Task: estimate the RPBE//rev-vdW-DF2 result for the elementary step SiHOC(CF3)(CHC(CF3)(O))* → SiH* + hfac* over Rh(111) (hfac: hexafluoroacetylacetonate) (remark: not checked against measurements).
Answer: reaction energy at infinite separation of the adsorbed species 0.21 eV

Q: What does rev-vdW-DF2 give for the loss of one H atom from adsorbed CHCHCHCCCHO to the Ru(10-11) surface, leaving CHCHCHCCCO* and H* (remark: not checked against measurements)?
A: The reaction energy at infinite separation of the adsorbed species is 0.13 eV.

Task: estimate the rev-vdW-DF2//r2SCAN+rVV10 result for the reaction O-H* + MoCl5 → O-MoCl4* + HCl at a full inhibitor layer of bis(dimethylamino)dimethylsilane (bound by SiMe2(NMe2)2 + H* → SiC4H12N* + C2H7N; 0.7 per nm²) on methylated amorphous SiO2 with 2.8 Si-CH3/nm² and 1.4 OH/nm² (model of SiOCH) (1.45 nm² supercell) (remark: not checked against measurements; one patch of a glass that a learned potential made; the slab may have a lower form).
Answer: ΔE_rxn (separated reactants → adsorbed products) 0.67 eV and E(separated products) − E(separated reactants) 0.93 eV

Task: estimate the rev-vdW-DF2 result for Al(CH2CHCH2)(CH3)2(a) → Al(CH3)2(a) + CH2CHCH2(a), IrAl(110), Al/Ir termination (remark: this method puts whole depositions too far uphill).
Answer: reaction energy at infinite separation of the adsorbed species -0.34 eV

Task: estimate the HSE06-D3(BJ)//r2SCAN+rVV10 result for the etch step H(g) → H (on its neighbour Si), with the surface's Ge-Si parted (the first reaction of H• near the Ge-Si dimer bond of (*Si)2(*SiCl)GeCl) on Si0.5Ge0.5(100)-(2×1), with one Cl on each dimer atom (one Si at the site coordinated before the step to Cl at 2.04 Å and Ge at 2.38, 2.39 and 2.46 Å, 1.22 nm² simulation cell) (remark: not checked against measurements; its electronic state is in doubt; one random arrangement of the alloy).
Answer: energy of the product relative to the separated reactants -1.03 eV

Task: estimate the r2SCAN+rVV10 result for the reaction O-[C6H11]* + HfCl4 → O-HfCl3* + [C6H11]Cl at a full inhibitor layer of 3-hexyne (bound by hexyne + H* → C6H11*; 2.5 per nm²) on amorphous HfO2 with 6.7 OH per nm² (1.19 nm² cell) (remark: not checked against measurements; one patch of a glass that a learned potential made; the separated products may be too high).
Answer: E(separated products) − E(separated reactants) -0.55 eV

Task: estimate the r2SCAN+rVV10//rev-vdW-DF2 result for cleavage of hydrogen from surface-bound SiH2I, with SiHI and H both staying adsorbed, on TaSi2(10-12) terminated by silicon (remark: not checked against measurements).
Answer: reaction energy at infinite separation of the adsorbed species -0.39 eV

Task: estimate the rev-vdW-DF2//r2SCAN+rVV10 result for the reaction [CH3O]* + Ru(dmbd)(CO)3 → [CH3O]Ru(dmbd)(CO)2* + CO (Ru(dmbd)(CO)3 = tricarbonyl(2,3-dimethylbutadiene)ruthenium) at a full inhibitor layer of trimethoxy(propyl)silane (bound by Si(nPr)(OMe)3 → SiC5H13O2* + CH3O*; 1.7 per nm²), less one molecule per cell, on bare (100) face of TiN (1.78 nm² supercell) (remark: not checked against measurements; a spectator ligand has slipped on or left its metal; its electronic state is in doubt).
Answer: E(separated products) − E(separated reactants) 1.23 eV

Task: estimate the r2SCAN+rVV10//rev-vdW-DF2 result for Ir(C2H4)2(acac)* → Ir(C2H4)2* + acac* on Ir(111) (acac: acetylacetonate) (remark: this method puts whole depositions too far uphill).
Answer: reaction energy at infinite separation of the adsorbed species -0.61 eV

Task: estimate the r2SCAN+rVV10//rev-vdW-DF2 result for the conversion of CH* + O* to OH* + C* on the Mo(110) slab (remark: not checked against measurements).
Answer: reaction energy at infinite separation of the adsorbed species 1.14 eV

Task: estimate the r2SCAN+rVV10//rev-vdW-DF2 result for the reaction Al(N(CH3)2)2* + CuI* → Al(N(CH3)2)2I* + Cu* on Al-terminated θ-CuAl2(001) (remark: this method puts whole depositions too far uphill; the surface itself rearranges).
Answer: reaction energy at infinite separation of the adsorbed species -0.43 eV

Q: What does rev-vdW-DF2 give for cleavage of fluorine from surface-bound SiF3I, with SiF2I and F both staying adsorbed, on CoSi2(111) terminated by silicon (remark: not checked against measurements)?
A: The reaction energy at infinite separation of the adsorbed species is -0.55 eV.

Task: estimate the rev-vdW-DF2//r2SCAN+rVV10 result for the reaction [CH2O]* + Hf(MeCp)2Me(OMe) → Me* + [CH2O]Hf(MeCp)2(OMe)* (Hf(MeCp)2Me(OMe) = methoxo(methyl)bis(methylcyclopentadienyl)hafnium) at a full inhibitor layer of trimethoxy(propyl)silane (bound by Si(nPr)(OMe)3 → SiC5H13O2* + CH2O* + ½ H2; 2.0 per nm²) on bare W(110) (1.48 nm² cell) (remark: not checked against measurements).
Answer: ΔE_rxn (separated reactants → adsorbed products) 0.13 eV

Q: What does HSE06-D3(BJ)//r2SCAN+rVV10 give for the reaction [C5H7O2]* + Mo(PhEt)2 → [C5H7O2]Mo(PhEt)* + PhEt (Mo(PhEt)2 = bis(ethylbenzene)molybdenum) at a full inhibitor layer of acetylacetone (enol) (bound by Hacac + NH2* → C5H7O2* + NH3; 3.4 per nm²), less one molecule per cell, on NH2/NH-terminated amorphous Si3N4 (4.3 NH2/nm², 4.3 NH/nm²) (1.16 nm² supercell) (remark: not checked against measurements; its edge-sharing tetrahedra may be unusually reactive; one patch of a glass that a learned potential made; the slab has a lower form)?
A: The E(separated products) − E(separated reactants) is 0.54 eV.

Q: What does r2SCAN+rVV10//rev-vdW-DF2 give for the loss of SiH3 from cyclo[CH(SiH3)CHCHCHCH](a) to give Cp(a) + SiH3(a) on tetragonal-phase MoSi2 (Si-terminated (112) surface) (remark: not checked against measurements; the surface itself rearranges)?
A: The reaction energy at infinite separation of the adsorbed species is -0.18 eV.

Q: What does RPBE//r2SCAN+rVV10 give for the etch step F2(g) → F (on a further Si and a further Si) + F (on the site's own Si), with the surface's Si-Si parted (the first reaction of F2 near the Si-Si dimer bond of (*Ge)2(*SiH)SiH; Ge in place of two of the site's Si neighbours) on (2×1) Si(100) with H on every dimer atom, one each (1.18 nm² surface cell) (remark: not checked against measurements)?
A: The energy of the product relative to the separated reactants is -5.21 eV.

Task: estimate the RPBE//r2SCAN+rVV10 result for the reaction C8H17S* → C8H16 + SH* at a full inhibitor layer of 1-octanethiol (bound by OctSH → C8H17S* + ½ H2; 6.1 per nm²) on clean Cu(111) (1.48 nm² supercell) (remark: r2SCAN+rVV10 missed its lab check on layers' densities and losses).
Answer: E_rxn, separated final state -1.11 eV

Task: estimate the r2SCAN+rVV10//rev-vdW-DF2 result for the decomposition of chemisorbed or physisorbed SiCl2F to surface-bound SiClF and Cl on Co/Si-terminated CoSi(100) (remark: not checked against measurements; the slab's lower magnetic state isn't used).
Answer: reaction energy at infinite separation of the adsorbed species 0.04 eV